[r2SCANh] Zn8TlAl7As8S8 (R3m, No. 160): theoretical band gap = 1.92 eV